RPBE//rev-vdW-DF2 predicts that the reaction TiCpCl2* → TiCpCl* + Cl* on Si/Ti-terminated C54-TiSi2(131) (axes a < b < c) has a transition-state energy relative to the adsorbed reactant of 0.52 eV. r2SCAN+rVV10 predicts that ClF3 adsorbed on β-Si3N4(0001) with 6.0 OH and 6.0 NH per nm² (coverage 0.67 per nm², intact) (remark: the surface is metastable, as it has a lower form; at best metastable, as a reacted form is lower in r2SCAN+rVV10) has a surface deformation energy of 0.38 eV, an adsorbate deformation energy of 0.24 eV, an interaction energy (E_int) of the distorted fragments, adsorbate and surface of -1.25 eV, a nonlocal dispersion contribution to the adsorption energy of -0.19 eV, a change in vibrational zero-point energy (ZPE) due to adsorption of 0.02 eV and a maximum adsorbate vibrational wavenumber (harmonic approximation) of 683 cm⁻¹. r2SCAN ΔSCF on r2SCAN+rVV10 geometries gives a C atom (bonded to 3 H and C; one of 3 alike) of intact adsorbed AlEt3 on Si(100)-(2×1) with every dimer capped by one NH2 and one H, the NH2 groups aligned on one side of the row (0.85 nm⁻² coverage) (remark: its lab check passed, but had no case like this) a BE(C 1s) relative to E_vac of the surface prior to adsorption (single-line experimental calibration) of 288.53 eV. HISS gives an O vacancy near the interface between monoclinic HfO2(001) and amorphous SiO2, HfO2 on top (0.5 Å into the monoclinic HfO2 from interface 2, total charge +2, reaction: H in the O vacancy + H on a nearby anion → the vacancy + H2) (remark: one path at one site in one model; an end point may not be fully relaxed; the path dips below its start; not checked against measurements) a ΔE = E_final − E_initial of -0.52 eV.